First-principles data

ωB97M-V without VV10//ωB97X-D3(BJ) gives gaseous Nb(O)Et3 (name: triethyloxoniobium) (remark: not checked against measurements) an electronic contribution to the mean static polarizability of 18.4 Å3.
LC-ωPBE-D3(BJ)/SMD//B3LYP-D4 predicts that the OH⁻-induced splitting of the Si–N bond of the water-solvated silicon nitride cluster Si(OH)₃-NHSiH₃ (6 further explicit waters, etchant at 1 mol/L, associative path) (remark: this method missed its lab check; the change with temperature is unreliable; ωB97M-V's Si-N barriers are far below those from measured etch rates) has a log10(k_Eyring/s⁻¹) per bond at 80 °C with 1 mol/L etchant of 3.4.
HISS gives a Si dangling bond backed by two Si and one Ge near the interface of the HfO₂/SiO₂ stack on Si₀.₇₅Ge₀.₂₅(001) strained to Si (0.4 Å into the Si0.75Ge0.25 from interface 1, the upper (001) face of Si0.75Ge0.25 against SiO2, total charge 0, reaction: Si• + NH3 → Si-NH2 + H) (remark: one path at one site in one model; the bonds that change differ from those named; the released atom ends up bonded, not free; not checked against measurements) an energy of the reaction-path starting point relative to the neutral dangling bond and NH₃ at infinite separation of -0.60 eV and an energy at the top of the minimum-energy path relative to the unreacted neutral dangling bond and isolated NH₃ of 0.94 eV.
rev-vdW-DF2 gives the bond-breaking step CH₃OH* → CH₃* + OH* on Mo(110) with a pre-adsorbed (EtCp) layer of 2.3 nm⁻² (1.75 nm² cell) (remark: this method missed its lab check on clean surfaces' barriers) an energy barrier for the surface reaction from the adsorbed initial state of 1.12 eV, a reverse activation barrier from the separately adsorbed products of 3.04 eV and a saddle-point energy with respect to the gaseous reactant of 0.64 eV.